First-principles data

r2SCAN ΔSCF on r2SCAN+rVV10 geometries predicts that a C atom (in C2F3O2; bonded to 2 O and C) of the adsorbed product of the step OH* + CF3COOH → O2CCF3* + H2O on hydroxylated (0001) slab of wurtzite ZnO (bridging OH: 5.6 nm⁻²) (adsorbed at a surface density of 0.92 × 10¹⁴ per cm²) (remark: its lab check passed, but had no case like this; the slab has an unscreened polarization field; the slab's own field lowers the top's lines by roughly 0.2 eV against the substrate's; the product may have lower forms; less sure, as electrons probably drifted into a level that the hole pulls down) has a C 1s core-level binding energy (CLBE, from the surface's pre-adsorption vacuum level, aligned to one measured peak) of 292.16 eV.
DD-r2SCAN predicts that Ga on Si's site in alpha-quartz SiO2 (P3221) (net spin 2 μB at charge +1 and 1 μB at charge 0, in a metastable form at charge 0) (remark: such values missed their lab check) has an Eem^vert (e⁻ capture, initial q = +1) of 7.02 eV, an E_opt (vertical), electron photoionization to the conduction band from charge 0 of 10.22 eV, a vertical emission energy for radiative hole capture at charge state 0 of 0.36 eV and a vertical photoionization energy for hole emission from charge state +1 of 3.56 eV.
PBE0-D3(BJ)/SMD//B3LYP-D4 predicts that the aqueous reaction H2O + Ge(OH)2(GeH3)2 → GeH4 + Ge(OH)3(GeH3) (undissociated molecules at 1 mol/L in pure water, no explicit solvent) (remark: checked against only a few measurements) has a change in Gibbs energy on reaction at 25 °C of -15.2 kJ/mol.
HSE06 hybrid DFT gives Pt on Si's site in beta-Si3N4 (P63/m) (charge -1, spin 1/2, about C1 symmetry, nucleus: Pt with 4 N at 1.97 to 2.12 Å, part of the defect and with the most spin) a local spin population from Voronoi analysis of 0.544 electrons, a s-projected spin magnetization within the atom's PAW sphere of 0.004 electrons, a l = 1 component of the spin population in the atom's PAW sphere of 0.013 electrons and a d-projected spin magnetization within the atom's PAW sphere of 0.471 electrons.
rev-vdW-DF2 gives cyclo[CH2CH2CH2CH2CH2]* + * → cyclo[CH2CH2CH2CH2CH]* + H* over Rh(211) (remark: not checked against measurements) a reaction energy with each species adsorbed separately of -0.42 eV.
r2SCAN+rVV10 predicts that an α-In2Se3-type monolayer of Ga2S3 (uniform polarization reversal at fixed lattice, at the transition state) (remark: not checked against measurements) has a d_min(Ga–S) for Ga with CN = 5 of 2.20 Å, a longest Ga-S distance for 5-coordinate Ga of 3.39 Å, a d_min(Ga–S) for Ga with CN = 6 of 2.23 Å and a longest Ga-S distance for 6-coordinate Ga of 3.40 Å.
ωB97M-V//ωB97X-D3(BJ) predicts that gaseous MnCp(NH2) (name: amido(cyclopentadienyl)manganese) has a Mn 4s AO contribution to the excess-electron MO (optimized anion) of 50 %, a Mn 3d AO contribution to the excess-electron MO (optimized anion) of 29 %, a weight of the relaxed anion's excess-electron orbital outside the span of the occupied free-atom shells of 18 % and an RMS orbital radius of the additional electron in the relaxed negative ion of 2.5 Å.
r2SCAN meta-GGA predicts that Co at the Σ17 (410)[001] symmetric tilt grain boundary in fcc Cu (one solute atom per 0.79 nm²) (remark: this method missed its lab check) has a segregation energy at the most stable site, relative to a substitutional site in bulk Cu (negative = favorable segregation) of -0.12 eV.
scalar-relativistic r2SCAN gives an isolated pair of neutral B and Ag atoms (lowest electronic state found, classical scattering by the repulsive part of the potential, by centre-of-mass energy) (remark: not checked against measurements) a transport cross section at 100 eV of 2.35 Å², a transport cross section at 300 eV of 1.39 Å², a transport cross section at 1000 eV of 0.643 Å² and a transport cross section at 3000 eV of 0.277 Å².
HSE06 hybrid DFT predicts that an O vacancy filled by one H in amorphous In-Ga-Zn oxide, In:Ga:Zn atomic ratio 3:1:2 (mean over 3 sites with 3 In around the site, Fermi level at the conduction band minimum, against ½O2 and ½H2) (remark: a learned potential made the glass; not checked against measurements) has a defect formation energy, q = +1 of 2.74 eV.
r2SCAN+rVV10 gives one Si atom on free-standing graphene with a divacancy (at its deepest site) (remark: bonds of the sheet break open) a distance to the membrane center plane of 0.00 Å, a Bader charge on Si of 2.67 e, a magnetic moment in the PAW sphere of Si of 0.00 μB, a nearest-neighbour Si(guest)–C(sheet) separation of 1.89 Å, a largest atomic shift in the 2D host lattice of 0.53 Å and a total magnetic moment of 0.00 Bohr magnetons.
rev-vdW-DF2 predicts that Al(CH3)ClI on the Al/Sc-terminated (111) surface of Al3Sc (remark: some starts fell apart, so it may be short-lived) has a C–H bond length in the adsorbate of 1.10 Å, an Al–Cl bond length in the adsorbate of 2.26 Å and an Al–I bond length in the adsorbate of 2.85 Å.
rev-vdW-DF2 with HSE06 band edges predicts that a boron-for-gallium substitution (BGa) in GaP (μi = μi(pure element) for every species) (remark: not checked against measurements) has a ΔHf (EF = E_VBM + Eg/2) of 1.01 eV and a lowest-formation-energy charge state at midgap of 0.00 e.
r2SCAN meta-GGA predicts that SiGe (F-43m) at a substitutional Bi doping level of 8.7×10²⁰ cm⁻³ (Ge-site dopant fraction x = 3.7%) (chemically ordered alloy, periodic neutral impurities, r2SCAN lattice of the undoped host) (remark: not checked against measurements) has an average linear lattice expansion if the cell were free to relax of 0.388 %, a linear lattice strain per unit dopant concentration of 4.47 Å^3 and a theoretical shift in band-gap energy when only the dopants' lattice strain is included of 0.018 eV.
rev-vdW-DF2//r2SCAN+rVV10 gives the etch step (*Ge)2(*GeCl)SiCl + HCl(g) → (*Ge)(*GeCl)SiCl2 + *GeH (HCl breaking the Si-Ge back bond) on Si0.5Ge0.5(100)-2×1 with one Cl saturating the dangling bond of each dimer atom (at the silicon atom that originally has one 2.04 Å Si-Cl bond and 2.38, 2.39 and 2.46 Å Si-Ge bonds, losing the 2.38 Å bond, 1.22 nm² per cell) (remark: r2SCAN+rVV10 missed its lab check on barriers; one random arrangement of the alloy) a ΔE‡ relative to the adsorbed reactants of 1.52 eV, a TS energy relative to isolated reactants of 1.37 eV, a reverse barrier of 1.08 eV and an overall energy barrier (largest rise from any state to a later one) of 1.52 eV.
ωB97M-V/SMD//B3LYP-D4 with 12 explicit outer waters predicts that the aqueous equilibrium [VOF3(H2O)2] ⇌ [VOF3(OH)(H2O)]⁻ + H⁺ (remark: this method missed its lab check; the method's mean absolute error on like measurements is 1.6 log units) has an acid ionization constant (pK_a) at 25 °C of 1.7 and a standard reaction Gibbs energy at 25 °C of 9.8 kJ/mol.